Calculations on KNbS2 (space group P-6m2) with DFT-HSE06 yield a computed band gap of 1.27 eV.

Calculations on PbAuI3 (space group C2/m) with DFT-r2SCAN yield a computed band gap of 1.89 eV.

Calculations on Cs2SnTeS2 (space group C2/m) with DFT-HSE06 yield a computed band gap of 2.84 eV.

Calculations on SrZnOS (space group No. 24) with r2SCANh yield a computed band gap of 3.50 eV.